DFT (PBEsol) gives C substituting for N (site 4 of 8) in GeSi2N4 in Pm (1 in 16) a lattice constant a of 7.781 Å, a lattice constant b of 2.986 Å, a lattice constant c of 7.810 Å, a mean distance from the doped site to its 3 nearest neighbours of 1.824 Å and a change in volume per atom of 1.267 %.

r2SCAN meta-GGA predicts that a C_N center (next to 2 Hf and 4 Ti) in Hf1 N2 Ti3 in Pmn2_1, orthorhombic (12.5% C) has a lattice constant a of 3.099 Å, a lattice constant b of 10.08 Å, a lattice constant c of 5.059 Å, a mean distance from the doped site to its 6 nearest neighbours of 2.155 Å and a change in volume per atom of 0.767 %.